formula; space group; system; theory; remark; result
reaction Ti(CH3CH(CH3)O)4(g) + 5 Al(CH3)3(g) → TiAl(s) + 4 Al(CH3CH(CH3)O)(CH3)2(g) + 7/3 CH3CCH(g) + 35/6 H2(g); -; -; optB88-vdW//rev-vdW-DF2; this method missed its lab check, putting depositions too far uphill; "electronic reaction energy 6.77 eV; reaction free energy with each gas at 1 bar (200 °C) 2.48 eV; reaction free energy with each gas at 1 bar (300 °C) 1.78 eV; reaction free energy with each gas at 1 bar (400 °C) 1.08 eV"
gaseous Mo(EtCp)(CO)2; -; name: dicarbonyl(ethylcyclopentadienyl)molybdenum; PBE0-D3(BJ)//ωB97X-D3(BJ); "not checked against measurements; a ground state's spin is unsure"; adiabatic ionization energy (the cation is rearranged) 6.72 eV
gaseous CF3OCHF2; -; name: difluoromethyl trifluoromethyl ether; r2SCAN-D4//ωB97X-D3(BJ); the ion is at best metastable; adiabatic ionization energy 12.15 eV
LiMgAuSn; No. 216; at the r2SCAN equilibrium geometry; r2SCAN + Boltzmann transport with a constant mean free path; "not checked against measurements; the lattice has imaginary phonons at 295 K in one or more functionals"; "transverse orbital magnetoresistance Δρ/ρ (averaged over three axes, with field times mean free path at 100 T nm) 2.3 %; transverse orbital magnetoresistance Δρ/ρ (averaged over three axes, with field times mean free path at 1000 T nm) 73 %; longitudinal orbital magnetoresistance Δρ/ρ (averaged over three axes, with field times mean free path at 100 T nm) 2.1 %; longitudinal orbital magnetoresistance Δρ/ρ (averaged over three axes, with field times mean free path at 1000 T nm) 29 %"
clean RuAl(110) surface; -; "C atom (in C14H17Ru; bonded to 2 C and Ru, and to Ru of the surface) of reacted Ru(EtCp)2 (split into C14H17Ru (on Al and Ru) and H (on Ru)), at a coverage of 1.00/nm²"; RPBE ΔSCF on r2SCAN+rVV10 geometries; "not checked against measurements; other products may be lower"; core-level C 1s binding-energy shift (relative to C bonded to H, 2 C and Ru in gaseous Ru(EtCp)2, 1.43, 1.43 and 2.18 Å from its heavy neighbours, after adding the adsorbate-free surface's work function) -0.84 eV
4H-silicon carbide; -; migration of the As interstitial, path: the lowest for long-range travel within one plane, charge +3; HSE06; not checked against measurements; "lowest principal value of the saddle's elastic dipole less the ground state's orientation average (positive if it expands the crystal) -23.3 eV; middle principal value of the saddle's elastic dipole less the ground state's orientation average (positive if it expands the crystal) -16.8 eV; highest principal value of the saddle's elastic dipole less the ground state's orientation average (positive if it expands the crystal) -7.1 eV"
zincblende SiGe; -; defect pair of interstitial H and a missing Si atom, an ordered alloy, charge +1, C3v symmetry, local vibrational mode: the highest of 2, mainly a stretch of Ge-H; HSE06 at r2SCAN's lattice; the cell may be too small; harmonic wavenumber (64-site cell, one k-point) 2039 cm-1
6-atom ruthenium nucleus on the clean monoclinic ZrO₂(1̄11) surface; -; lowest-energy geometry found, no chemical reaction with the support; HSE06+D3(BJ)//r2SCAN+rVV10; "the same calculation in r2SCAN+rVV10 missed its lab check; the program warned about an electronic state"; "binding energy per atom against free atoms (positive if bound) 3.67 eV; energy to split into adsorbed clusters of 4 and 2 atoms 2.05 eV"